DFT results

1. In4GaP5 (space group I-4), neutral H interstitial, 30-atom cell, from the pure elements: DFT-r2SCAN ΔEf 2.02 eV
2. InAuNiSn (space group P3m1), neutral Sn interstitial, 36-atom cell, from the pure elements: MACE-MPA-0 (machine-learned potential) ΔEf 0.79 eV
3. Sn2S3, neutral S vacancy (4-fold site) in a sheet, 30-atom cell, S-rich: TPSS (remark: doubtful: it includes the strain energy of another functional's geometry) ΔEf 1.74 eV
4. Pb7Se3Te4 (space group Cm), neutral Te-on-Pb antisite (site 7 of 7), 42-site supercell, all Δμ = 0 relative to the elemental phases: DFT-r2SCAN ΔEf 2.26 eV
5. Mn3CuSn2S8 (space group R3m), neutral Cu-on-S antisite (4-fold site), 28-site supercell, all Δμ = 0 relative to the elemental phases: DFT-r2SCAN (remark: doubtful: it relaxed to a cell whose proportions differ from the given one's by over 8%) ΔEf 2.89 eV
6. Cd6S5Se (space group R3), neutral S interstitial, 24-site supercell, all Δμ = 0 relative to the elemental phases: DFT-PBEsol ΔEf 1.33 eV
7. LaTa3O9 (space group Pnma), neutral Ta-on-La antisite, 52-site supercell, all Δμ = 0 relative to the elemental phases: r2SCAN+rVV10 (remark: doubtful: it includes the strain energy of another functional's geometry) ΔEf 6.78 eV
8. La6Ge2AsTe3 (space group P-1), neutral missing Te atom (site 2 of 2), 36-site supercell, all Δμ = 0 relative to the elemental phases: DFT (LDA) (remark: doubtful: it includes the strain energy of another functional's geometry) ΔEf 4.24 eV